Compound & System & Theory & Remark & Classical (Franck-Condon) emission energy for radiative electron capture at charge +5 [eV] & Vertical optical transition energy for electron ionization at q = +4 [eV] \\
\hline
monoclinic HfO$_2$ & Te atom occupying an O lattice site, on O bonded to 4 Hf at 2.20 Å on average, magnetization 1 μB per cell at charge +5 and 0 μB per cell at charge +4, not the lowest-energy form at charge +4 & HSE06 & it has rearranged away from the named sites; one charge is never the lowest (negative U); an unsure charge correction; such energies were too low in their lab check & 3.63 & 5.45 \\